DFT results

With transition-state theory on r2SCAN on r2SCAN+rVV10 geometries, we obtain for one H2O molecule in densified amorphous SiO2 (remark: not checked against measurements; the glass is a bond-switching model; may hold only below about 10^5 Pa; uncertain by an order of magnitude or more; a real film may be far more permeable; in some cells a lower path may be missing) a log10 P (P in mol m⁻¹ s⁻¹ Pa⁻¹, dilute gas, 25 °C, median of 5 cells) of -32.1.